Computed values

Formula & Symmetry & Case & measured & Functional & Result \\
\hline
wurtzite MgTe & P63mc & - & density = 3.85 g/cm³ (wurtzite); MgTe (phase not stated): cohesive energy = 571 kJ/mol (heats of formation) & r2SCAN+rVV10 & density 3.77 g/cm³; energy above competing phases -493 meV/atom; cohesive energy 3.19 eV/atom \\
Ba3Fe2Sc2GePO5 & I4mm & - & - & r2SCAN meta-GGA & density 5.45 g/cm³; energy above competing phases 23 meV/atom; cohesive energy 5.62 eV/atom; states at Fermi level 0.14 per eV per atom \\
tetragonal ZrZnBi & P4/nmm & spin polarization neglected & - & r2SCAN+rVV10 & density 8.97 g/cm³; cohesive energy 3.52 eV/atom; states at Fermi level 0.799 per eV per atom \\
hexagonal Mn3Co2Ge3 & P63/mcm & - & - & r2SCAN meta-GGA & density 7.92 g/cm³; energy above competing phases 97 meV/atom; cohesive energy 3.97 eV/atom; states at Fermi level 0.41 per eV per atom \\
orthorhombic CaVC & Cmcm & spin polarization neglected & - & r2SCAN meta-GGA & density 2.75 g/cm³; cohesive energy 5.12 eV/atom; states at Fermi level 0.713 per eV per atom \\
hexagonal Re3FeB4 & P-6m2 & - & - & r2SCAN meta-GGA & density 13.30 g/cm³; cohesive energy 6.75 eV/atom; states at Fermi level 0.41 per eV per atom \\
orthorhombic IrCdIn & Pmmm & - & - & r2SCAN+rVV10 & density 11.08 g/cm³; energy above competing phases -6 meV/atom; cohesive energy 4.03 eV/atom; states at Fermi level 0.30 per eV per atom \\
tetragonal MnFeNi2B2 & P-42m & - & - & DFT (PBEsol) & density 8.08 g/cm³; energy above competing phases 44 meV/atom; states at Fermi level 0.86 per eV per atom \\
trigonal NaSc2Ti2VN6 & P-3m1 & - & - & DFT (PBEsol) & density 4.64 g/cm³; energy above competing phases 27 meV/atom; states at Fermi level 0.12 per eV per atom \\
Cu3AsP & P-3m1 & - & - & r2SCAN+rVV10 & density 6.42 g/cm³; energy above competing phases 85 meV/atom; cohesive energy 3.79 eV/atom; states at Fermi level 0.25 per eV per atom \\
monoclinic UReO6 & P21/c & - & - & r2SCAN+rVV10 & density 7.35 g/cm³; energy above competing phases 134 meV/atom; cohesive energy 6.26 eV/atom \\
tetragonal SrLa2ZnO5 & P4/mbm & - & - & r2SCAN meta-GGA & density 6.25 g/cm³; energy above competing phases 135 meV/atom; cohesive energy 5.76 eV/atom \\
monoclinic SrNi4Si & C2/m & - & - & r2SCAN meta-GGA & density 6.30 g/cm³; energy above competing phases 138 meV/atom; cohesive energy 4.38 eV/atom; states at Fermi level 0.61 per eV per atom \\
triclinic Cu5C2S & P-1 & - & - & r2SCAN meta-GGA & density 6.00 g/cm³; energy above competing phases 70 meV/atom; cohesive energy 4.72 eV/atom; states at Fermi level 0.21 per eV per atom \\
SbAsSe4 & P1 & - & - & r2SCAN+rVV10 & density 5.21 g/cm³; energy above competing phases 17 meV/atom; cohesive energy 2.94 eV/atom \\
monoclinic CuMnO2 & C2/c & - & CuMnO2 (crednerite, C2/m): density = 5.46 g/cm³ (calculated from X-ray cell) & r2SCAN+U & density 5.38 g/cm³; energy above competing phases 9 meV/atom \\